Calculated properties

Calculations on Ga6AsP3Sb2 (space group P1) with GGA-PBE (remark: doubtful: it includes the strain energy of another functional's geometry) yield an energy of mixing from Ga3As2Sb and Ga3P2Sb in the Imm2 structure of 1.666 meV/atom.
With GGA-PBEsol, we obtain for Ga3AsPSb (space group P1) an energy of mixing from Ga3As2Sb and Ga3P2Sb in the Imm2 structure of 1.668 meV/atom.